Computed values

compound, symmetry, functional, remark, result
AmMoO4, C2/c, r²SCAN+U, -, elastic constant C44 59.9 GPa; elastic constant C55 66.5 GPa; elastic constant C66 55.0 GPa; elastic constant C15 6.5 GPa; elastic constant C25 -0.2 GPa; elastic constant C35 -15.7 GPa
La2Pd3AgAl4, P-4m2, r2SCAN, -, ⟨V_Bader⟩(La) 22.4 Å^3; ⟨V_Bader⟩(Pd) 29.4 Å^3; ⟨V_Bader⟩(Ag) 24.7 Å^3; ⟨V_Bader⟩(Al) 10.9 Å^3
orthorhombic Zr8Co2IrCu, C222, r2SCAN, -, worst-axis resistivity scaling figure of merit ρ0 × λ 23.4 ×10⁻¹⁶ Ω m²; current spin polarisation P 3 %
hexagonal Ta2AuC, P6_3/mmc, r2SCAN, -, compression modulus 232 GPa
tetragonal Ta2Ni9Ge, P4/mmm, r2SCAN, -, mean net atomic charge of Ta from Bader analysis 1.35 e; mean net atomic charge of Ni from Bader analysis -0.31 e; mean net atomic charge of Ge from Bader analysis 0.05 e
monoclinic CaBi2RuO6, C2, HSE06, -, calculated minimum direct energy gap 1.76 eV
BaSeS3, P21/m, r²SCAN+rVV10, -, B/G 2.79; longitudinal speed of sound 3.26 km/s; S-wave velocity VS 1.61 km/s; average acoustic velocity 1.80 km/s; θD 180 K; minimum lattice thermal conductivity κ_min 0.40 W m⁻¹ K⁻¹
orthorhombic TmAl, Pbcm, r2SCAN, -, ratio of absorption cross-section to particle volume for a small sphere suspended in water at wavelengths of 400 to 700 nm 17 μm²/μm³; ratio of absorption cross-section to particle volume for a small sphere suspended in water at wavelengths of 700 to 1350 nm 4.6 μm²/μm³
monoclinic Pd2Au3Al2, C2/m, r2SCAN, "metallic, and in good metals electrons carry most of the heat", B/G 4.13; longitudinal speed of sound 3.96 km/s; S-wave velocity VS 1.69 km/s; average acoustic velocity 1.91 km/s; θD 227 K; minimum lattice thermal conductivity κ_min 0.65 W m⁻¹ K⁻¹
tetragonal ZrFeBC, P4/nmm, r2SCAN, -, partial DOS of Zr 4d states at EF per eV and Zr atom 0.22; partial DOS of Fe 3d states at EF per eV and Fe atom 0.42; partial DOS of B 2p states at EF per eV and B atom 0.12; partial DOS of C 2p states at EF per eV and C atom 0.12
SrSmCuSe3, Cmcm, r²SCAN+rVV10, -, volume per atom 25 Å^3/atom
hexagonal ordered W0.5Mo0.5SeS, P-6m2, r²SCAN+rVV10, -, W-site Vzz -15.1 ×10²¹ V/m²; EFG asymmetry parameter η at the W site 0.00; Mo-site Vzz -8.47 ×10²¹ V/m²; EFG asymmetry parameter η at the Mo site 0.00; absolute value of the nuclear quadrupole coupling constant of molybdenum 4.50 MHz; highest NQR transition frequency for Mo 1.35 MHz